Simulation summary

At the r2SCAN+rVV10 level, a surface Ru atom (bonded to H, O and 9 Ru; 1.1 Å below the adsorbate-free surface's top heavy atom; one of 2 alike) beside reacted B2H6 (split into B2H5 (on Ru) and H (on Ru)) on (0001) face of ruthenium with 25% of its hcp hollows filled by oxygen in a 2×2 superstructure (adsorbed at an areal density of 0.99/nm²) (remark: other products may be lower) shows a bond length Ru-H of 1.89 Å, a bond length Ru-O of 2.00 Å, a shortest bond length Ru-Ru of 2.55 Å and a longest bond length Ru-Ru of 2.84 Å.